MoOCl3 adsorbed on Mo(110) precovered with 14.3 Al per nm², 1.12 nm² cell; rev-vdW-DF2 (remark: it may split as it lands); shortest Mo–Al bond length between adsorbate and surface 2.57 angstrom; shortest Cl–Al bond length between adsorbate and surface 2.29 angstrom; shortest O–Al bond length between adsorbate and surface 1.80 angstrom; longest Mo-Cl bond length in the adsorbate 2.51 angstrom; d(Mo–O) in the adsorbate 1.85 angstrom
HfN (space group Fm-3m), point defect Ga<sub>N</sub>; r2SCAN; QTAIM atomic charge q(Ga) -1.80 e; Ga magnetic moment 0 μB; relaxation volume 14.6 Å^3; minimum Ga-Hf distance 2.41 angstrom
S on Si's site near the interface of SiO2 on Si(001) (model 3), 3.7 Å into the Si from interface 1; r2SCAN (remark: one site in one model; shallow levels aren't counted); equilibrium charge state at E<sub>F</sub> = E<sub>VBM</sub> of Si 1 e; thermodynamically stable charge state for E<sub>F</sub> at the Si CBM 0.00 e
RhSi (space group Pnma), point defect C<sub>i</sub>, most stable site, C next to 3 Si and 2 Rh, host Si displaced off the lattice sites; r2SCAN (remark: rough, from a coarse k-mesh); relaxation volume 9.3 Å^3
Ta<sub>5</sub>N<sub>6</sub> (space group P6<sub>3</sub>/mcm), interstitial cobalt diffusion; PBEsol on r2SCAN geometries (remark: not checked against measurements; a lower path may be missing; may be a little too low, as the path may rely on the cell's periodic images); migration energy in the (001) plane 3.68 eV; upper bound on the migration barrier for three-dimensional diffusion 6.47 eV; highest saddle-point energy along the Co diffusion path relative to bulk Co 6.41 eV
reaction MoH2Cp2* → MoHCp2* + H* on Si-terminated tetragonal MoSi2(112) precovered with 7.3 H per nm², 1.65 nm² cell; harmonic transition-state theory on optB88-vdW//rev-vdW-DF2 (remark: the same calculation in rev-vdW-DF2 missed its lab check on clean surfaces' barriers; the surface itself rearranges; may be too fast, as any rise to the separated fragments isn't counted); log₁₀ of the forward rate constant k<sub>f</sub> (s⁻¹) at 200 °C 6.6; log₁₀ of the forward rate constant k<sub>f</sub> (s⁻¹) at 300 °C 7.7; log₁₀ of the forward rate constant k<sub>f</sub> (s⁻¹) at 400 °C 8.5
adsorbate-free wurtzite-type ZnO(10-10), surface O atom (bonded to H and 3 Zn; level with the adsorbate-free surface's top heavy atom) beside the adsorbed product of the step N2H4 → NHNH2* + H* (N2H4 dissociates at a bond to H), coverage 0.75 per nm²; HSE06 ΔSCF on r2SCAN+rVV10 geometries (remark: the product may have lower forms); O 1s core-level binding energy (CLBE, from the surface's pre-adsorption vacuum level, aligned to one measured peak) 537.22 eV; O 1s CLS relative to the substrate component 1.85 eV
bare InP(110) surface, C atom (in C2H6Al; bonded to 3 H and Al; C-Al 1.98 Å) of the adsorbed product of the step AlMe3 → AlMe2* + Me*, coverage 0.68 per nm²; r2SCAN ΔSCF on r2SCAN+rVV10 geometries (remark: not checked against measurements; the product may have lower forms); C 1s binding energy shift relative to C bonded to 3 H and Al in gas-phase trimethylaluminum -0.91 eV; initial-state shift ΔE<sub>init</sub>(C 1s) relative to C bonded to 3 H and Al in a free AlMe3 molecule 1.14 eV; final-state (screening) contribution to the C 1s core-level shift relative to C bonded to 3 H and Al in gaseous AlMe3 -2.05 eV
a-InGaZnO (In:Ga:Zn = 1:2:1), O atom (neighbours Ga at 1.84 Å (which has 4 O), Zn at 2.01 Å (4 O), In at 2.11 Å (6 O), In at 2.59 Å (7 O)), defect-free, quenched sample 7, 1 eV broadening, energy scale calibrated to ZnO's measured peak; LAK with a full core hole on r2SCAN geometries (remark: such values missed their lab check; a learned potential made the glass); O K-edge onset energy (σ = 0.25 Mb) 532.34 eV; centroid energy of the O K-edge absorption spectrum between 528 and 548 eV 538.46 eV; O K-edge NEXAFS peak position (1st of 2) 534.1 eV; energy position of oxygen K-edge XANES peak 2 of 2 537.7 eV
bixbyite Y<sub>2</sub>O<sub>3</sub>, point defect Zn<sub>Y</sub>, on the Y site with 6 O neighbours at a mean 2.28 Å, net spin 3 μB at charge +2 and 2 μB at charge +1, in a metastable form at charge +1; HSE06 (remark: the same atoms are lower as another defect; the spin is unsure; from an extrapolated curve; such values missed their lab check); energy released on relaxing charge state +2 from the equilibrium geometry of charge state +1 to its own 1.11 eV; Huang–Rhys factor on the q = +2 potential energy surface, starting from the q = +1 structure 41
α-cristobalite SiO<sub>2</sub>(101) surface with 4.9 single silanol groups per nm², band of the O-H stretch of OH bonded to Ge (one mode per cell) at the reacting site before the step Ge-O-H* + Hf(NMe2)4 → Ge-O-Hf(NMe2)3* + HNMe2 (earlier: GeCl4 binds at O-H and loses Cl as HCl, then H2O replaces the grafted group's Cl with OH, releasing HCl (three times)), 1.6 nm² cell; PBEsol (remark: such values missed their lab check in r2SCAN+rVV10); harmonic frequency 3699 1/cm
amorphous In-Ga-Zn oxide (In:Ga:Zn = 2:1:3), In atom (bonded to 5 O; 2.81 Å from the defect) at interstitial H (charge +1; as a hydroxyl; nearest metals Zn at 2.6 Å, Ga at 2.8 Å, In at 2.8 Å, In at 2.8 Å and Ga at 2.9 Å); LAK on r2SCAN geometries (remark: such values missed their lab check, which had only other elements; a learned potential made the glass; includes a lasting rearrangement of the glass); indium-115 quadrupolar coupling C_Q 200 MHz
near-interface V_As in a pseudomorphic In<sub>0.5</sub>Ga<sub>0.5</sub>As/InP(001) heterostructure, 0.8 Å into the In0.5Ga0.5As from interface 1, at a site bonded to 1 Ga + 3 In; TASK (remark: one site in one model; the same calculation in HSE06 missed its lab check); U_eff (q = +2) -0.44 eV; U_eff (q = +1) 1.25 eV; U_eff (q = 0) -0.03 eV
Si, substitutional gold impurity paired with a vanadium interstitial defect, charge +2, spin 1, about C2v symmetry, nucleus: Si with 4 Si at 2.35 to 2.41 Å and 1 V at 2.75 Å, 2.75 Å from the atom with the most spin; r2SCAN on HSE06 geometries; Voronoi spin population of the atom 0.074 electrons
AbA–BcB stacking of bilayer MoSSe with its S-Mo-Se sheets in S-to-S contact, at +4% biaxial strain, sites lettered from the bottom, anions in capitals; r2SCAN+rVV10 (remark: not checked against measurements); interlayer distance between facing atomic planes 3.003 angstrom; electrostatic potential difference (vacuum above minus vacuum below) -75.4 mV; frequency of the shearing vibration between rigid layers 19.8 1/cm; rigid-layer LBM frequency 33.8 1/cm; valence band splitting at the K point (top two bands) 78 meV; ΔV (electrostatic potential averaged over atomic sites, top layer − bottom layer) -74.5 mV
HfSiO4 (space group I41/amd), Al on Si's site next to P on Si's site, charge -1, spin 1/2, about C1 symmetry, nucleus: Al with 4 O at 1.72 to 1.73 Å, part of the defect, 3.75 Å from the atom with the most spin; DD-PBE0 on HSE06 geometries (remark: this charge is never the stable one; the isotropic part lacks core polarization); a<sub>iso</sub>(²⁷Al) -0.19 MHz; b(²⁷Al) = (A<sub>∥</sub> − A<sub>iso</sub>)/2 0.25 MHz
zinc-blende GaP (space group F-43m), Ru on Ga's site, in its lowest form at each charge; HSE06 (remark: not checked against measurements); V<sub>rel</sub> (q = +1, E<sub>F</sub> = VBM) -3.5 Å^3; trace of the relaxation volume tensor for q = +1, E<sub>F</sub> at the CBM -6.8 Å^3; rate of change of the formation energy with equibiaxial tensile strain in (001), charge +1, Fermi level at the top of the valence band 22 meV/%; dE_f/dε (uniaxial stress ∥ [110], tensile ε > 0, q = +1, E<sub>F</sub> = E<sub>VBM</sub>) 11 meV/%
interstitial O near the a-HfO<sub>2</sub>/a-In<sub>2</sub>O<sub>3</sub> interface, 6.8 Å into the amorphous In2O3 from interface 1, bonded to 1 In + 2 O at charge +2, bonded to 4 In at charge -2; TASK (remark: one site in one model; the glass itself may hold the carrier; the defect moves or rebonds away from this site; its depth differs with its charge; the same calculation in HSE06 missed its lab check); (+2/0) charge transition level above the a-In<sub>2</sub>O<sub>3</sub> VBM 0.64 eV
wurtzite AlN (space group P63mc), Os on Al's site, charge -2, spin 3/2, about C3v symmetry, nucleus: Os with 4 N at 2.10 to 2.21 Å, part of the defect and with the most spin; DD-PBE0 on HSE06 geometries (remark: transition-metal guests' couplings missed their lab check; much of the isotropic part may be the PAW potential's error; the PAW potential made test molecules' isotropic parts too large; the orbital term is left out, and may be large; the isotropic part lacks core polarization); isotropic part of the ¹⁸⁹Os hyperfine tensor -40.3 MHz
a-InGaZnO (In:Ga:Zn = 3:2:1), O atom (bonded to 1 In, 1 Ga and 1 Zn at 1.89 to 2.09 Å), defect-free, quenched sample 5; r2SCAN with semicore states (remark: such values missed their lab check; a learned potential made the glass); oxygen-17 quadrupolar coupling C_Q 5.43 MHz
ZnCl<sub>2</sub>(100) (δ polymorph), reaction Zn(PEt3)2* + 2 Cl* → Zn vacancy + ZnCl2(PEt3)2(g) at a top Zn atom (originally bonded to 4 Cl), 1.82 nm² cell; RPBE//r2SCAN+rVV10 (remark: not checked against measurements); energy cost of releasing the etch product from the surface into the gas phase -0.56 eV
2×1 dimer-reconstructed diamond(100) surface, one H per dimer atom, etch step (*C)CH3 + H(g) → *C• + CH4(g) (H• breaking the last C-C back bond; once the site has reacted with 2 H2), 1.01 nm² cell; transition-state theory on r2SCAN+rVV10 (remark: this method missed its lab check on barriers; semilocal DFT tends to lower or remove radicals' barriers); log10 of the rate per empty site in s⁻¹ for gas-phase reactant at 1 Torr crossing the barrier at 25 °C 0.1; log10 of the rate per empty site in s⁻¹ for gas-phase reactant at 1 Torr crossing the barrier at 250 °C 2.5; log10 of the rate per empty site in s⁻¹ for gas-phase reactant at 1 Torr crossing the barrier at 600 °C 3.8
4H-SiC (space group P6<sub>3</sub>mc), nearest-neighbor C<sub>i</sub>–C<sub>i</sub> pair, in its lowest form at each charge; DD-r2SCAN (remark: not checked against measurements); V<sub>rel</sub> (q = +1, E<sub>F</sub> = VBM) 20.2 Å^3; trace of the relaxation volume tensor for q = +1, E<sub>F</sub> at the CBM 20.7 Å^3; rate of change of the formation energy with equibiaxial tensile strain in (001), charge +1, Fermi level at the top of the valence band -791 meV/%; strain derivative of the defect formation energy for uniaxial stress along [100] (tensile strain positive), charge state +1, E<sub>F</sub> at the VBM, minimum over defect orientations -441 meV/%; formation energy change per unit tensile strain under [100] uniaxial stress, highest value over orientations, q = +1, E<sub>F</sub> at the valence band maximum -63 meV/%
NbAl<sub>3</sub> (space group I4/mmm), D022 structure, under a constant hydrostatic pressure of 4 GPa, in tension along [001], other stresses relaxed, stress and strain counted from the hydrostatic state; r2SCAN; transverse strain perpendicular to the loading direction and to [100] at 15% tensile strain -1.3 %
atomic oxygen incorporated interstitially just below the (111)-oriented Pd surface, the most weakly bound atom of an adsorbed layer of 10.1 O atoms/nm² (6 per cell), with the others left on the surface, most stable site up to 2.15 Å deep; BEEF-vdW on rescaled rev-vdW-DF2 geometries (remark: the same calculation in rev-vdW-DF2 missed its lab check on pure metals; a host atom moved far off its site; metastable, as a structure with a displaced host atom lies lower); E<sub>rel</sub> with respect to O_ads -0.26 eV
the gas-phase ligand exchange Hf(CH3)F3 + Al(CH3)3 → Hf(CH3)2F2 + Al(CH3)2F; ωB97M-V//ωB97X-D3(BJ) (remark: not checked against measurements); enthalpy change of the reaction at 298 K 24.3 kJ mol⁻¹; Gibbs free energy of reaction at 100 °C and 1 bar 17.1 kJ mol⁻¹; Gibbs free energy of reaction at 200 °C and 1 bar 15.4 kJ mol⁻¹; Gibbs free energy of reaction at 300 °C and 1 bar 13.7 kJ mol⁻¹; Gibbs free energy of reaction at 400 °C and 1 bar 11.9 kJ mol⁻¹
MgZn3Se4 (space group P-43m), Re on Mg's site, an ordered alloy; DD-RSH-CAM; most positive thermodynamically stable charge state 3 e; lower limit of the stable charge states 0.00 e
amorphous In-Ga-Zn oxide (In:Ga:Zn = 4:2:3), O atom (bonded to 2 In and 2 Zn; 3.19 Å from the defect) at an O vacancy (charge 0; the missing O was bonded to 1 In, 1 Ga and 1 Zn; nearest metals Ga at 1.7 Å, Zn at 1.9 Å, In at 2.4 Å, Zn at 3.0 Å and Zn at 3.5 Å); LAK on r2SCAN geometries (remark: such values missed their lab check; a learned potential made the glass); oxygen-17 quadrupolar coupling C_Q -2.36 MHz
Si<sub>3</sub>H<sub>8</sub>* → SiH<sub>3</sub>SiHSiH<sub>3</sub>* + H* elementary reaction on Si-terminated CoSi<sub>2</sub> ((111) facet) with 4.0 cyclopentadienyl groups per nm² preadsorbed, 1.49 nm² cell; rev-vdW-DF2 (remark: this method missed its lab check on clean surfaces' barriers; the layer has a lower arrangement that the search missed; the barrier may be too high, as the path starts above the reactants' lowest state); activation barrier relative to the adsorbed reactant 1.55 eV; transition-state energy referenced to the vapour-phase reactant 0.95 eV
monoclinic ZrO2 (space group P21/c), As on O's site, on the O site with 3 Zr neighbours at a mean 2.09 Å, net spin 0 μB at charge +7 and 1 μB at charge +6; r2SCAN (remark: it has rearranged away from the named sites; one charge is never the lowest (negative U); an unsure charge correction); configuration-coordinate difference ΔQ between the q = +7 and q = +6 equilibrium geometries 5.58 amu^½ Å; peak atomic displacement for the +7/+6 charge-state pair 0.59 angstrom
MgZnO2 (space group Pmc21), Si on O's site, an ordered alloy, on the 2a site with 2 Mg + 2 Zn neighbours at a mean 1.98 Å; r2SCAN (remark: this charge state isn't settled); nearest-neighbour Si–O distance, charge state 0 1.70 angstrom; off-center displacement of Si (charge state 0) 2.16 angstrom
amorphous Ga<sub>2</sub>O<sub>3</sub>, O atom (neighbours Ga at 1.81 Å (which has 4 O), Ga at 1.87 Å (5 O), Ga at 2.03 Å (6 O); 3.82 Å from the defect) at interstitial H (charge -1; as H on metal; nearest metals Ga at 1.6 Å, Ga at 1.8 Å, Ga at 2.8 Å, Ga at 2.8 Å and Ga at 3.0 Å); HSE06 ΔSCF on r2SCAN geometries (remark: not checked against measurements; a learned potential made the glass; usually not the lowest form at this charge; includes a lasting rearrangement of the glass; without the cell's charged background, about 0.2 eV higher per unit of positive charge); O 1s core-level shift (CLS) from the mean O binding energy in the pristine film 0.24 eV